Calculated properties

Task: estimate the HSE06 result for Mn₂(CO₃)₃ (space group P1̄).
Answer: magnitude of the largest Mn magnetic moment within atomic spheres 3.34 μ_B

Task: estimate the HSE06 result for Ca2CoO4 (space group Immm).
Answer: magnitude of the largest Co magnetic moment within atomic spheres 0.95 μ_B

Task: estimate the HSE06 result for LiCrAmF₆ (space group P2₁/c).
Answer: magnitude of the largest Am magnetic moment within atomic spheres 5.94 μ_B and magnitude of the largest Cr magnetic moment within atomic spheres 2.73 μ_B

Q: What does HSE06 give for MgMnGa₂O₆ (space group R3)?
A: The magnitude of the largest Mn magnetic moment within atomic spheres is 2.67 μ_B.

Task: estimate the HSE06 result for CoTi(PO₄)₂ (space group P1̄).
Answer: magnitude of the largest Co magnetic moment within atomic spheres 2.59 μ_B

Task: estimate the HSE06 result for CsCaCrCl6 (space group P312).
Answer: magnitude of the largest Cr magnetic moment within atomic spheres 2.78 μ_B

Task: estimate the HSE06 result for BaTa(PO4)2 (space group C2/m).
Answer: magnitude of the largest Ta magnetic moment within atomic spheres 0.39 μ_B

Q: What does HSE06 give for ZrVO₄ (space group P2/c)?
A: The magnitude of the largest V magnetic moment within atomic spheres is 0.77 μ_B.

Q: What does HSE06 give for pyrochlore Ce₂Zr₂O₇?
A: The magnitude of the largest Ce magnetic moment within atomic spheres is 0.94 μ_B.

Q: What does HSE06 give for AuV2O6 (space group Ibam)?
A: The magnitude of the largest Au magnetic moment within atomic spheres is 0.45 μ_B.

Task: estimate the HSE06 result for Ca₂V(PO₄)(P₂O₇) (space group P2₁/c).
Answer: magnitude of the largest V magnetic moment within atomic spheres 1.55 μ_B

Task: estimate the HSE06 result for CaCoZnP (space group P4/nmm).
Answer: magnitude of the largest Co magnetic moment within atomic spheres 0.77 μ_B

Task: estimate the HSE06 result for YSc₃Se₂ (space group C2/m).
Answer: magnitude of the largest Sc magnetic moment within atomic spheres 0.16 μ_B and magnitude of the largest Y magnetic moment within atomic spheres 0.11 μ_B

Q: What does HSE06 give for ZnMn₂GaO₆ (space group P1)?
A: The magnitude of the largest Mn magnetic moment within atomic spheres is 3.32 μ_B.

Task: estimate the HSE06 result for Cs₃CaV₂O₈ (space group C2/m).
Answer: magnitude of the largest O magnetic moment within atomic spheres 0.25 μ_B

Q: What does HSE06 give for In₂VBr₅ (space group Fmm2)?
A: The magnitude of the largest V magnetic moment within atomic spheres is 1.77 μ_B.